## Ag2FeAlO4 (P-3m1, No. 164)
r2SCAN+SOC results
MCA constant: 0.23 MJ/m³

## Y2CoSi (Amm2, No. 38)
r2SCAN+SOC results
MCA constant: 0.29 MJ/m³
E_MAE: 0.16 meV per magnetic atom

## AgNb3VS8 (R3m, No. 160)
r2SCAN+SOC results
MCA constant: -0.48 MJ/m³
E_MAE: -0.36 meV per magnetic atom

## Mo3Mn3Si2 (R32, No. 155)
r2SCAN+SOC results
MCA constant: 0.17 MJ/m³
E_MAE: 0.037 meV per magnetic atom

## La2CoAgC (P4/mmm, No. 123)
r2SCAN+SOC results
MCA constant: 0.065 MJ/m³
E_MAE: 0.043 meV per magnetic atom

## Zr2CrPd (P4/mmm)
r2SCAN+SOC results
MCA constant: 0.31 MJ/m³
E_MAE: 0.14 meV per magnetic atom
μ₀H_a: 3.7 T
magnetic hardness parameter κ: 3.02
theoretical maximum energy product: 8 kJ/m³

## Ti5VGa3 (P63/mcm, No. 193)
r2SCAN+SOC results
MCA constant: -0.0002 MJ/m³
E_MAE: -0.0001 meV per magnetic atom

## VFe3Si4 (R3, No. 146)
r2SCAN+SOC results
MCA constant: 0.12 MJ/m³
E_MAE: 0.023 meV per magnetic atom

## Mn3VS6 (R3, No. 146)
r2SCAN+SOC results
MCA constant: 0.043 MJ/m³
E_MAE: 0.012 meV per magnetic atom

## V3Co5 (Cmmm)
r2SCAN+SOC results
MCA constant: 0.018 MJ/m³
E_MAE: 0.0034 meV per magnetic atom

## MnCo5 (Cmmm, No. 65)
r2SCAN+SOC results
MCA constant: 0.12 MJ/m³
E_MAE: 0.0086 meV per magnetic atom
μ₀H_a: 0.14 T
magnetic hardness parameter κ: 0.18
theoretical maximum energy product: 227 kJ/m³

## ScVAu4 (P4/mmm)
r2SCAN+SOC results
MCA constant: 0.16 MJ/m³
E_MAE: 0.10 meV per magnetic atom

## V2Fe3Rh3 (Pmmm, No. 47)
r2SCAN+SOC results
MCA constant: 0.027 MJ/m³
E_MAE: 0.0035 meV per magnetic atom

## Sr3CoO5 (I4/mcm, No. 140)
r2SCAN+SOC results
MCA constant: 0.32 MJ/m³
E_MAE: 0.26 meV per magnetic atom

## V2Pd9In (P4/mmm, No. 123)
r2SCAN+SOC results
MCA constant: -0.19 MJ/m³
E_MAE: -0.11 meV per magnetic atom

## HfNiPd6 (P4/mmm, No. 123)
r2SCAN+SOC results
MCA constant: -0.11 MJ/m³
E_MAE: -0.084 meV per magnetic atom

## Ti3V2As3 (P63/mcm, No. 193)
r2SCAN+SOC results
MCA constant: 0.0027 MJ/m³
E_MAE: 0.0004 meV per magnetic atom

## Cu2ScCrO4 (P-3m1, No. 164)
r2SCAN+SOC results
MCA constant: -0.049 MJ/m³
E_MAE: -0.029 meV per magnetic atom

## CoPd5As (P4/mmm)
r2SCAN+SOC results
MCA constant: 0.30 MJ/m³
E_MAE: 0.20 meV per magnetic atom
μ₀H_a: 2.4 T
magnetic hardness parameter κ: 1.93
theoretical maximum energy product: 20 kJ/m³

## La2Mn2Co15 (R-3m, No. 166)
r2SCAN+SOC results
MCA constant: 0.80 MJ/m³
E_MAE: 0.075 meV per magnetic atom
μ₀H_a: 1.4 T
magnetic hardness parameter κ: 0.70
theoretical maximum energy product: 415 kJ/m³

## GdBiO3 (R-3, No. 148)
r2SCAN+SOC results
MCA constant: -0.12 MJ/m³
E_MAE: -0.062 meV per magnetic atom

## BaCrSeO6 (C2, No. 5)
r2SCAN+SOC results
MCA constant: 0.040 MJ/m³
E_MAE: 0.031 meV per magnetic atom

## Co2CuGe2 (Pmma, No. 51)
r2SCAN+SOC results
MCA constant: 0.21 MJ/m³
E_MAE: 0.083 meV per magnetic atom

## Fe3NiPt12 (P4/mmm, No. 123)
r2SCAN+SOC results
MCA constant: -1.45 MJ/m³
E_MAE: -0.53 meV per magnetic atom